1. surface reaction C₂H₄_ads → CH₂CH_ads + H_ads on Rh(111) with 4.0 × 10¹⁴ cm⁻² of preadsorbed CH, in-plane cell area 1.01 nm²: optB88-vdW//rev-vdW-DF2 (remark: the same calculation in rev-vdW-DF2 missed its lab check on clean surfaces' barriers; any barrier to entering the layer is left out) apparent activation barrier, referenced to the gas-phase reactant -0.60 eV